Simulation summary

compound & symmetry & system & theory & remark & E$_{surf}$ [J/m2] & experimental value \\
\hline
alpha-B & R-3m & (0001) surface, 4.2 Å film & PET-OMAD-S (machine-learned potential) & - & 3.44 & - \\
monoclinic InGaO3 & C2/m & (100) surface, 19.1 Å film & PBE & doubtful: it includes the strain energy of another functional's geometry & 0.44 & - \\
ordered Cd$_{0.5}$Zn$_{0.5}$O(110) surface & P4/mmm, No. 123 & 4.5 Å film & MACE-MPA-0 (machine-learned potential) & - & 0.41 & - \\
ordered AlP$_{0.5}$Sb$_{0.5}$(11$\bar{2}$0) surface & R3m, No. 160 & 18.5 Å film & PBEsol & - & 0.60 & - \\
NiAl(001) surface & Pmmn, No. 59 & 20.4 Å film & EAM (force field) & - & 1.70 & - \\
SiO$_{2}$(010) surface & Cc, No. 9 & 8.7 Å film & LDA & doubtful: it includes the strain energy of another functional's geometry & 1.96 & SiO2 (phase not stated): mean surface energy = 0.3 J/m² \\
rutile MoO2 & P42/mnm & (001) surface, 8.0 Å film & PBEsol & doubtful: it includes the strain energy of another functional's geometry & 1.12 & - \\
CoNiSi$_{2}$(010) surface & Pmc2$_{1}$, No. 26 & 17.3 Å film & PBEsol & - & 3.30 & - \\
ordered In$_{0.25}$Ga$_{0.75}$As(010) surface & Cm, No. 8 & 10.4 Å film & WC & doubtful: it includes the strain energy of another functional's geometry & 0.53 & - \\
TiPtSi2 & Pmn21 & (100) surface, 6.1 Å film & optB88-vdW & doubtful: it includes the strain energy of another functional's geometry & 1.19 & - \\
ordered Si$_{1.5}$Ge$_{0.5}$C(010) surface & Cc, No. 9 & 15.2 Å film & MS2 & doubtful: it includes the strain energy of another functional's geometry & 1.59 & - \\
IrNiGe$_{2}$(100) surface & Pmn2$_{1}$, No. 31 & 3.6 Å film & r²SCAN & doubtful: it includes the strain energy of another functional's geometry & 1.30 & - \\
GaBAsSb(11$\bar{2}$0) surface & R3m, No. 160 & 7.7 Å film & PBEsol & - & 0.77 & - \\
Ti$_{2}$Co$_{2}$NiSi$_{4}$(11$\bar{2}$0) surface & P3m1, No. 156 & 7.5 Å film & PBE & doubtful: it includes the strain energy of another functional's geometry & 1.70 & - \\
NbMo(100) surface & Cmmm, No. 65 & 9.6 Å film & SevenNet-0 (machine-learned potential) & - & 2.71 & - \\
ThAg$_{2}$(11$\bar{2}$0) surface & P6/mmm, No. 191 & 12.0 Å film & LDA & doubtful: it includes the strain energy of another functional's geometry & 1.60 & - \\
MnPdGe & P-62m & (10-10) surface, 10.0 Å film & PBE & doubtful: it includes the strain energy of another functional's geometry & 1.20 & - \\
TiNbO$_{4}$(100) surface & P$\bar{4}$2$_{1}$m, No. 113 & 4.7 Å film & PBE & - & 0.82 & - \\
GaAlAsSb(11$\bar{2}$0) surface & P3m1, No. 156 & 4.2 Å film & PET-OMat-S (machine-learned potential) & - & 0.42 & - \\
LiLaTiO$_{4}$(100) surface & P4/nmm, No. 129 & 7.5 Å film & PBEsol+U & doubtful: it includes the strain energy of another functional's geometry & 1.05 & - \\
beta-NaS(11$\bar{2}$0) surface & P6$_{3}$/mmc, No. 194 & 8.9 Å film & PBEsol & - & 0.42 & - \\
ZrPtSi(110) surface & F$\bar{4}$3m, No. 216 & 4.3 Å film & PBE & - & 1.85 & - \\
ordered Hf$_{0.5}$Zr$_{0.5}$N(11$\bar{2}$0) surface & P$\bar{6}$m2, No. 187 & 7.8 Å film & LDA & - & 3.07 & - \\
InI(010) surface & Cmcm, No. 63 & 18.6 Å film & SCAN & doubtful: it includes the strain energy of another functional's geometry & 0.10 & - \\
TiAl2 & I41/amd & (001) surface, 12.1 Å film & PET-OMat-S (machine-learned potential) & - & 1.54 & - \\
CaV$_{2}$O$_{6}$(010) surface & C2/m, No. 12 & 5.5 Å film & PBE & - & 0.30 & - \\
corundum-type V$_{2}$O$_{3}$(0001) surface & - & 9.6 Å film & WC & doubtful: it includes the strain energy of another functional's geometry & 1.78 & - \\
Ag & Fm-3m & (001) surface, 14.2 Å film & PET-OMAD-S (machine-learned potential) & - & 1.16 & Ag (Fm-3m): mean surface energy = 1.12 J/m² (polycrystal) \\
Ni$_{2}$Cu$_{5}$(001) surface & C2/m, No. 12 & 14.9 Å film & r²SCAN & - & 2.08 & - \\
Mo(110) surface & Im$\bar{3}$m, No. 229 & 6.6 Å film & MACE-MPA-0 (machine-learned potential) & - & 2.83 & Mo (Im-3m): mean surface energy = 1.96 J/m² (solid at melting point) \\
HfWO4 & Pmn21 & (100) surface, 4.5 Å film & PET-MAD-S 1.6 (machine-learned potential) & - & 1.92 & - \\
alpha-Fe(111) surface & - & 7.2 Å film & EAM (force field) & - & 2.00 & Fe (bcc, Im-3m): mean surface energy = 2.1 J/m² \\